DFT results

## Hf5NbRh4 (P4/mmm), (110) surface, 9.3 Å film
r2SCAN results
average nearest-neighbor distance ⟨d_NN⟩: 2.716 Å
z_max − z_min of the slab's atomic positions: 7.086 Å
shortest nearest-neighbor distance: 2.612 Å

## Ba3Ag5 intermetallic, (110) film, thickness ~9 Å, Sr replacing the outermost Ba atoms
PBEsol results
average nearest-neighbor distance ⟨d_NN⟩: 2.918 Å
thickness d from the bottommost to the topmost atom: 7.291 Å
nearest-neighbor distance between a substituted site and the rest of the film: 3.086 Å

## hexagonal MoCo5 intermetallic (P-62m, hexagonal), (10-10) face, 11.3 Å thick film
r2SCAN results
remark: doubtful
average nearest-neighbor distance ⟨d_NN⟩: 2.442 Å
z_max − z_min of the slab's atomic positions: 10.02 Å
shortest nearest-neighbor distance: 2.353 Å

## orthorhombic magnesium zinc oxide (Mg3ZnO4) (Imm2, orthorhombic), (1 0 0) face, 5.2 Å thick film
HSE06 results
average nearest-neighbor distance ⟨d_NN⟩: 1.964 Å
z_max − z_min of the slab's atomic positions: 3.531 Å
shortest nearest-neighbor distance: 1.935 Å

## Rb2CaSn2Se4 (C2/m), (010) surface, 8.3 Å film
HSE06 results
average nearest-neighbor distance ⟨d_NN⟩: 2.757 Å
z_max − z_min of the slab's atomic positions: 7.049 Å
shortest nearest-neighbor distance: 2.514 Å

## orthorhombic Mg3Ga2Al intermetallic (Ibam, orthorhombic), (0 1 0) face, 7.1 Å thick film
r2SCAN results
average nearest-neighbor distance ⟨d_NN⟩: 2.809 Å
z_max − z_min of the slab's atomic positions: 4.672 Å
shortest nearest-neighbor distance: 2.795 Å

## Mg2Au3Ag4 (C2/m), (001) surface, 8.1 Å film
r2SCAN results
average nearest-neighbor distance ⟨d_NN⟩: 2.770 Å
z_max − z_min of the slab's atomic positions: 6.762 Å
shortest nearest-neighbor distance: 2.693 Å

## orthorhombic WRh2Co intermetallic (Ama2, orthorhombic), (0 1 0) face, 9.2 Å thick film
PBEsol results
average nearest-neighbor distance ⟨d_NN⟩: 2.498 Å
z_max − z_min of the slab's atomic positions: 7.556 Å
shortest nearest-neighbor distance: 2.422 Å

## trigonal PtSeTe (P-3m1, trigonal), sheet, number of layers: 3
rev-vdW-DF2 results
average nearest-neighbor distance ⟨d_NN⟩: 2.622 Å
thickness d from the bottommost to the topmost atom: 28.54 Å
average interlayer spacing: 10.25 Å

## YbZn2As2 (P-3m1), (11-20) surface, 6.2 Å film
r2SCAN results
average nearest-neighbor distance ⟨d_NN⟩: 2.558 Å
z_max − z_min of the slab's atomic positions: 4.446 Å
shortest nearest-neighbor distance: 2.462 Å

## tetragonal Pt4NiAu intermetallic (P4/mmm, tetragonal), (1 0 1) face, 10.7 Å thick film
r2SCAN results
average nearest-neighbor distance ⟨d_NN⟩: 2.624 Å
z_max − z_min of the slab's atomic positions: 9.682 Å
shortest nearest-neighbor distance: 2.533 Å

## CoPd2 (Immm), (001) surface, 16.2 Å film
PBEsol results
average nearest-neighbor distance ⟨d_NN⟩: 2.605 Å
z_max − z_min of the slab's atomic positions: 14.69 Å
shortest nearest-neighbor distance: 2.585 Å

## rhombohedral lanthanum cobalt manganite (11-20) (R-3, rhombohedral), 5.5 Å thick film
r2SCAN results
average nearest-neighbor distance ⟨d_NN⟩: 1.972 Å
z_max − z_min of the slab's atomic positions: 4.672 Å
shortest nearest-neighbor distance: 1.804 Å

## tetragonal GaGe2Bi (1 1 0) (I-42d, tetragonal), 8.5 Å thick film
r2SCAN results
average nearest-neighbor distance ⟨d_NN⟩: 2.536 Å
z_max − z_min of the slab's atomic positions: 7.290 Å
shortest nearest-neighbor distance: 2.432 Å

## ScPo (P63/mmc), (11-20) surface, 6.0 Å film
r2SCAN results
average nearest-neighbor distance ⟨d_NN⟩: 2.911 Å
z_max − z_min of the slab's atomic positions: 4.700 Å
shortest nearest-neighbor distance: 2.837 Å

## trigonal Ti2Co3Ga intermetallic (P-3m1, trigonal), (10-10) face, 10.6 Å thick film
r2SCAN results
remark: doubtful
average nearest-neighbor distance ⟨d_NN⟩: 2.469 Å
z_max − z_min of the slab's atomic positions: 9.447 Å
shortest nearest-neighbor distance: 2.409 Å

## orthorhombic zirconium tantalum molybdenum carbide (Zr2Ta2MoC5) (Imm2, orthorhombic), (0 1 0) face, 6.8 Å thick film
r2SCAN results
average nearest-neighbor distance ⟨d_NN⟩: 2.185 Å
z_max − z_min of the slab's atomic positions: 4.681 Å
shortest nearest-neighbor distance: 1.993 Å

## rutile hafnia (0 0 1), 9.6 Å thick film
r2SCAN results
average nearest-neighbor distance ⟨d_NN⟩: 1.967 Å
z_max − z_min of the slab's atomic positions: 8.085 Å
shortest nearest-neighbor distance: 1.923 Å

## rock-salt scandium monoselenide (1 1 0) (Fm-3m, cubic), 21.0 Å thick film
r2SCAN results
average nearest-neighbor distance ⟨d_NN⟩: 2.688 Å
z_max − z_min of the slab's atomic positions: 19.56 Å
shortest nearest-neighbor distance: 2.569 Å

## Ba3Al2Sn2 intermetallic, (100) film, thickness ~11 Å, Cd replacing the outermost Al atoms
PBEsol results
average nearest-neighbor distance ⟨d_NN⟩: 3.074 Å
thickness d from the bottommost to the topmost atom: 9.685 Å
nearest-neighbor distance between a substituted site and the rest of the film: 2.931 Å

## orthorhombic BaAg5Zn2 intermetallic (Immm, orthorhombic), (0 1 0) face, 11.4 Å thick film
r2SCAN results
average nearest-neighbor distance ⟨d_NN⟩: 2.698 Å
z_max − z_min of the slab's atomic positions: 10.12 Å
shortest nearest-neighbor distance: 2.530 Å

## La5Ag3 (P4/mmm), (110) surface, 10.6 Å film
r2SCAN results
average nearest-neighbor distance ⟨d_NN⟩: 3.172 Å
z_max − z_min of the slab's atomic positions: 8.325 Å
shortest nearest-neighbor distance: 3.085 Å

## gadolinium monosilicide, (010) film, thickness ~8 Å, Ti replacing the outermost Gd atoms
PBEsol results
average nearest-neighbor distance ⟨d_NN⟩: 2.563 Å
thickness d from the bottommost to the topmost atom: 5.913 Å
nearest-neighbor distance between a substituted site and the rest of the film: 2.633 Å

## tetragonal Hf3Au5 intermetallic (P4/mmm, tetragonal), (1 1 0) face, 7.4 Å thick film
r2SCAN results
average nearest-neighbor distance ⟨d_NN⟩: 2.834 Å
z_max − z_min of the slab's atomic positions: 5.168 Å
shortest nearest-neighbor distance: 2.773 Å